First-principles data

We ran PBEsol on wurtzite cadmium selenide (-1% uniaxial strain along [0001]) (remark: without LO-TO splitting) and found that its highest optical phonon frequency at Γ is 188 cm^-1. We ran PET-OMAD-S (machine-learned potential) on LiGaS2 (lithium thiogallate) (space group Pmmm) (remark: without LO-TO splitting) and found that its highest optical phonon frequency at Γ is 344 cm^-1.